According to LDA, CoFeMn2 [Pmmm] has a unit-cell parameter a of 2.696 Å, a unit-cell parameter b of 3.901 Å, a unit-cell parameter c of 3.953 Å, a theoretical density of 8.975 g cm⁻³ and a nearest-neighbor distance averaged over all atoms of 2.371 Å.
According to r2SCAN, Al2CGeMg [P3m1] (uniaxial strain ∥ [0001]: +1.2%) has a cell volume per atom of 15 Å^3/atom.